First-principles data

According to PBEsol, the beta-silicon nitride(0001) surface (4.4 Å thick film) (remark: doubtful: it includes the strain energy of another functional's geometry) has a surface energy per unit area of 3.04 J/m2. When Si3N4 (phase not stated) is measured, the mean surface energy is 1.8 J/m² (clean powder).

At the r²SCAN level, the AuInSn(0001) surface [R-3m] (22.9 Å thick film) shows a mean density of states in a window of roughly ±0.2 eV centred on EF of 0.384 states/eV per atom.